First-principles data

Within r²SCAN, hexagonal MgZnSe2 (space group #187) is found to have a theoretical electronic band gap of 0.5 eV.